Simulation summary

a-InZnO (In:Zn = 1:2), O atom (of a hydroxyl; neighbours Zn at 1.92 Å (which has 4 O), Zn at 2.02 Å (4 O), In at 2.34 Å (6 O); H at 1.031 Å; 1.03 Å from the defect) at interstitial H (charge +1; as a hydroxyl; nearest metals Zn at 2.3 Å, Zn at 2.4 Å, Zn at 2.5 Å, In at 2.6 Å and Zn at 2.7 Å), broadening = 1 eV, energy calibrated to expt. ZnO peak / r2SCAN with a full core hole (remark: such values missed their lab check; a learned potential made the glass; includes a lasting rearrangement of the glass) / onset of the O K-edge absorption (where the cross-section reaches 0.25 Mb) 533.43 eV / centroid of the O K-edge absorption (over 528 to 548 eV) 539.48 eV / peak energy of the O K-edge absorption (1st of 2 peaks) 536.2 eV / peak energy of the O K-edge absorption (2nd of 2 peaks) 540.1 eV
amorphous InGaZnO₄ cooled from the melt at 3 K/ps, O atom (neighbours Ga at 1.86 Å (which has 4 O), Ga at 1.86 Å (5 O), Zn at 1.93 Å (4 O)), quenched, defect-free, sample ID 6, 1 eV broadening applied, energy calibrant: measured ZnO peak / LAK with a full core hole on r2SCAN geometries (remark: such values missed their lab check; a learned potential made the glass) / onset of the O K-edge absorption (where the cross-section reaches 0.25 Mb) 532.66 eV / centroid of the O K-edge absorption (over 528 to 548 eV) 538.91 eV / peak energy of the O K-edge absorption (1st of 2 peaks) 535.4 eV / peak energy of the O K-edge absorption (2nd of 2 peaks) 542.4 eV
In-Ga-Zn oxide (amorphous, 1:2:1 metal atomic ratio), O atom (neighbours Zn at 1.92 Å (which has 4 O), Ga at 1.99 Å (5 O), Ga at 2.09 Å (6 O), In at 2.18 Å (6 O)), quenched, defect-free, sample ID 8, 1 eV broadening applied, energy calibrant: measured ZnO peak / r2SCAN with a full core hole (remark: such values missed their lab check; a learned potential made the glass) / onset of the O K-edge absorption (where the cross-section reaches 0.25 Mb) 532.32 eV / centroid of the O K-edge absorption (over 528 to 548 eV) 538.84 eV / peak energy of the O K-edge absorption (1st of 2 peaks) 533.8 eV / peak energy of the O K-edge absorption (2nd of 2 peaks) 539.4 eV
amorphous Ga-Zn oxide (Ga:Zn = 2:1), O atom (neighbours Ga at 1.84 Å (which has 3 O), Zn at 1.86 Å (3 O), Zn at 1.93 Å (4 O); 2.34 Å from the defect) at an O vacancy (charge 0; the missing O was bonded to 2 Ga and 1 Zn; nearest metals Ga at 1.5 Å, Ga at 1.6 Å, Zn at 2.4 Å, Zn at 3.1 Å and Ga at 3.2 Å), 1 eV broadening, energy scale calibrated to ZnO's measured peak / LAK with a full core hole on r2SCAN geometries (remark: such values missed their lab check; a learned potential made the glass) / onset of the O K-edge absorption (where the cross-section reaches 0.25 Mb) 531.67 eV / centroid of the O K-edge absorption (over 528 to 548 eV) 538.76 eV / peak energy of the O K-edge absorption (1st of 4 peaks) 533.9 eV / peak energy of the O K-edge absorption (2nd of 4 peaks) 535.5 eV / peak energy of the O K-edge absorption (3rd of 4 peaks) 536.8 eV / peak energy of the O K-edge absorption (4th of 4 peaks) 541.4 eV
a-GaZnO (Ga:Zn = 5:1), O atom (of a hydroxyl; neighbours Ga at 1.85 Å (which has 4 O), Zn at 2.12 Å (4 O); H at 0.982 Å; 0.98 Å from the defect) at interstitial H (charge +1; as a hydroxyl; nearest metals Ga at 2.3 Å, Zn at 2.4 Å, Zn at 2.8 Å, Ga at 3.0 Å and Ga at 3.3 Å), broadening = 1 eV, energy calibrated to expt. ZnO peak / r2SCAN with half a core hole (remark: such values missed their lab check; a learned potential made the glass) / onset of the O K-edge absorption (where the cross-section reaches 0.25 Mb) 534.01 eV / centroid of the O K-edge absorption (over 528 to 548 eV) 540.15 eV / peak energy of the O K-edge absorption (1st of 2 peaks) 538.3 eV / peak energy of the O K-edge absorption (2nd of 2 peaks) 541.1 eV
a-GaZnO (Ga:Zn = 1:1), O atom (of a hydroxyl; neighbours Ga at 1.89 Å (which has 4 O), Ga at 2.15 Å (5 O); H at 0.999 Å; 1.0 Å from the defect) at interstitial H (charge +1; as a hydroxyl; nearest metals Ga at 2.4 Å, Zn at 2.6 Å, Zn at 2.6 Å, Ga at 2.6 Å and Zn at 2.7 Å), broadening = 1 eV, energy calibrated to expt. ZnO peak / r2SCAN with a full core hole (remark: such values missed their lab check; a learned potential made the glass) / onset of the O K-edge absorption (where the cross-section reaches 0.25 Mb) 533.19 eV / centroid of the O K-edge absorption (over 528 to 548 eV) 539.58 eV / peak energy of the O K-edge absorption (1st of 2 peaks) 536.1 eV / peak energy of the O K-edge absorption (2nd of 2 peaks) 540.1 eV
a-InZnO (In:Zn = 2:1), O atom (neighbours Zn at 2.04 Å (which has 4 O), In at 2.14 Å (6 O), In at 2.15 Å (5 O), In at 2.17 Å (5 O)), quenched, defect-free, sample ID 5, 1 eV broadening applied, energy calibrant: measured ZnO peak / r2SCAN with a full core hole (remark: such values missed their lab check; a learned potential made the glass) / onset of the O K-edge absorption (where the cross-section reaches 0.25 Mb) 531.71 eV / centroid of the O K-edge absorption (over 528 to 548 eV) 538.64 eV / peak energy of the O K-edge absorption (1st of 3 peaks) 533.4 eV / peak energy of the O K-edge absorption (2nd of 3 peaks) 537.3 eV / peak energy of the O K-edge absorption (3rd of 3 peaks) 539.1 eV
In-Ga-Zn oxide (amorphous, 5:1:6 metal atomic ratio), hydroxyl's O at interstitial H (charge +1) / LAK with a full core hole on r2SCAN geometries (remark: such values missed their lab check; a learned potential made the glass; some sites aren't minima in HSE06; some sites include a lasting rearrangement of the glass) / onset of the O K-edge absorption (where the cross-section reaches 0.25 Mb, with 1 eV broadening, calibrated to ZnO's measured peak, mean over 30 sites) 533.28 eV / onset of the O K-edge absorption (where the cross-section reaches 0.25 Mb, with 1 eV broadening, calibrated to ZnO's measured peak, lowest of 30 sites) 532.49 eV / onset of the O K-edge absorption (where the cross-section reaches 0.25 Mb, with 1 eV broadening, calibrated to ZnO's measured peak, highest of 30 sites) 533.98 eV / scatter (1σ) of the onset of the O K-edge absorption (over 30 sites) 0.42 eV / onset of the O K-edge absorption (where the cross-section reaches 0.25 Mb, with 1 eV broadening, calibrated to ZnO's measured peak, mean over the 11 sites where it's bonded to 2 In and 1 Zn) 533.17 eV / onset of the O K-edge absorption (where the cross-section reaches 0.25 Mb, with 1 eV broadening, calibrated to ZnO's measured peak, mean over the 7 sites where it's bonded to 3 In) 533.30 eV
a-InGaO (In:Ga = 2:1), O atom (neighbours In at 2.19 Å (which has 6 O), In at 2.20 Å (5 O), In at 2.25 Å (6 O), In at 2.30 Å (6 O); 2.02 Å from the defect) at an O vacancy (charge +2; the missing O was bonded to 2 In and 2 Ga; nearest metals Ga at 2.3 Å, Ga at 2.3 Å, In at 2.4 Å, In at 2.4 Å and In at 3.6 Å), broadening = 1 eV, energy calibrated to expt. ZnO peak / r2SCAN with half a core hole (remark: such values missed their lab check; a learned potential made the glass) / onset of the O K-edge absorption (where the cross-section reaches 0.25 Mb) 531.21 eV / centroid of the O K-edge absorption (over 528 to 548 eV) 537.95 eV / peak energy of the O K-edge absorption (1st of 2 peaks) 533.3 eV / peak energy of the O K-edge absorption (2nd of 2 peaks) 537.9 eV
In-Ga-Zn oxide (amorphous, 1:3:6 metal atomic ratio), O atom (neighbours Zn at 1.92 Å (which has 4 O), Zn at 1.94 Å (4 O), In at 2.02 Å (4 O)), quenched, defect-free, sample ID 7, 1 eV broadening applied, energy calibrant: measured ZnO peak / r2SCAN with half a core hole (remark: such values missed their lab check; a learned potential made the glass) / onset of the O K-edge absorption (where the cross-section reaches 0.25 Mb) 531.16 eV / centroid of the O K-edge absorption (over 528 to 548 eV) 538.63 eV / peak energy of the O K-edge absorption (1st of 2 peaks) 536.8 eV / peak energy of the O K-edge absorption (2nd of 2 peaks) 542.9 eV
In-Ga-Zn oxide (amorphous, 3:1:2 metal atomic ratio), O atom (of a hydroxyl; neighbours In at 2.21 Å (which has 5 O), In at 2.26 Å (6 O), In at 2.37 Å (6 O); H at 0.966 Å; 0.97 Å from the defect) at interstitial H (charge +1; as a hydroxyl; nearest metals Ga at 2.7 Å, In at 2.8 Å, In at 2.8 Å, In at 2.8 Å and Zn at 2.9 Å), broadening = 1 eV, energy calibrated to expt. ZnO peak / r2SCAN with half a core hole (remark: such values missed their lab check; a learned potential made the glass; includes a lasting rearrangement of the glass) / onset of the O K-edge absorption (where the cross-section reaches 0.25 Mb) 533.44 eV / centroid of the O K-edge absorption (over 528 to 548 eV) 539.84 eV / peak energy of the O K-edge absorption (1st of 3 peaks) 535.3 eV / peak energy of the O K-edge absorption (2nd of 3 peaks) 541.2 eV / peak energy of the O K-edge absorption (3rd of 3 peaks) 543.8 eV
a-InGaO (In:Ga = 1:2), mean spectrum of 8 random O atoms, quenched, defect-free, sample ID 1, 1 eV broadening applied, energy calibrant: measured ZnO peak / LAK with a full core hole on r2SCAN geometries (remark: such values missed their lab check; a learned potential made the glass) / onset of the O K-edge absorption (where the cross-section reaches 0.25 Mb) 532.34 eV / centroid of the O K-edge absorption (over 528 to 548 eV) 538.55 eV / peak energy of the O K-edge absorption (the only peak) 534.0 eV
a-InGaO (In:Ga = 1:1), O atom (neighbours In at 2.05 Å (which has 4 O), In at 2.16 Å (5 O), In at 2.31 Å (6 O), In at 2.35 Å (6 O); 2.18 Å from the defect) at an O vacancy (charge +2; the missing O was bonded to 3 In and 1 Ga; nearest metals In at 2.4 Å, In at 2.4 Å, Ga at 2.5 Å, In at 2.6 Å and Ga at 3.1 Å), broadening = 1 eV, energy calibrated to expt. ZnO peak / r2SCAN with a full core hole (remark: such values missed their lab check; a learned potential made the glass; includes a lasting rearrangement of the glass) / onset of the O K-edge absorption (where the cross-section reaches 0.25 Mb) 531.55 eV / centroid of the O K-edge absorption (over 528 to 548 eV) 538.17 eV / peak energy of the O K-edge absorption (1st of 3 peaks) 533.1 eV / peak energy of the O K-edge absorption (2nd of 3 peaks) 537.7 eV / peak energy of the O K-edge absorption (3rd of 3 peaks) 542.2 eV
In-Ga-Zn oxide (amorphous, 3:2:1 metal atomic ratio), O atom (neighbours Ga at 1.85 Å (which has 4 O), In at 2.12 Å (5 O), In at 2.25 Å (6 O)), quenched, defect-free, sample ID 8, 1 eV broadening applied, energy calibrant: measured ZnO peak / r2SCAN with a full core hole (remark: such values missed their lab check; a learned potential made the glass) / onset of the O K-edge absorption (where the cross-section reaches 0.25 Mb) 531.69 eV / centroid of the O K-edge absorption (over 528 to 548 eV) 538.05 eV / peak energy of the O K-edge absorption (1st of 3 peaks) 534.0 eV / peak energy of the O K-edge absorption (2nd of 3 peaks) 537.0 eV / peak energy of the O K-edge absorption (3rd of 3 peaks) 544.6 eV
a-GaZnO (Ga:Zn = 1:2), O atom (neighbours Ga at 1.82 Å (which has 4 O), Zn at 1.95 Å (4 O), Zn at 1.96 Å (4 O)), quenched, defect-free, sample ID 5, 1 eV broadening applied, energy calibrant: measured ZnO peak / r2SCAN with half a core hole (remark: such values missed their lab check; a learned potential made the glass) / onset of the O K-edge absorption (where the cross-section reaches 0.25 Mb) 532.28 eV / centroid of the O K-edge absorption (over 528 to 548 eV) 538.86 eV / peak energy of the O K-edge absorption (1st of 2 peaks) 535.9 eV / peak energy of the O K-edge absorption (2nd of 2 peaks) 542.5 eV
amorphous In-Ga-Zn oxide (In:Ga:Zn = 2:1:2), O atom (of a hydroxyl; neighbours Zn at 1.96 Å (which has 4 O), Zn at 1.96 Å (4 O), Zn at 2.19 Å (5 O); H at 0.978 Å; 0.98 Å from the defect) at interstitial H (charge +1; as a hydroxyl; nearest metals Zn at 2.4 Å, Zn at 2.5 Å, Zn at 2.5 Å, In at 2.6 Å and In at 3.0 Å), 1 eV broadening, energy scale calibrated to ZnO's measured peak / r2SCAN with a full core hole (remark: such values missed their lab check; a learned potential made the glass; includes a lasting rearrangement of the glass) / onset of the O K-edge absorption (where the cross-section reaches 0.25 Mb) 533.91 eV / centroid of the O K-edge absorption (over 528 to 548 eV) 539.55 eV / peak energy of the O K-edge absorption (1st of 3 peaks) 536.4 eV / peak energy of the O K-edge absorption (2nd of 3 peaks) 537.9 eV / peak energy of the O K-edge absorption (3rd of 3 peaks) 545.3 eV